{"formula": "Fe₅Sb₃As", "sg": "#44", "xc": "PET-OMat-S (machine-learned potential)", "volume per atom [A^3/atom]": 16.0}
{"formula": "HfSn₂GeO₈ (010) surface", "sg": "#71", "case": "10.0 Å thick layer", "xc": "HSE06", "theoretical smallest direct gap [eV]": 2.534}
{"formula": "Au3SnSb2", "sg": "I4/mmm", "case": "(100) surface, 8.0 Å film", "xc": "PET-MAD-S 1.6 (machine-learned potential)", "surface energy γ [J m⁻²]": 0.56}
{"formula": "Rh₂Co₃ (10-11) surface", "sg": "#166", "case": "8.9 Å thick layer", "xc": "PBEsol", "surface energy γ [J m⁻²]": 2.63}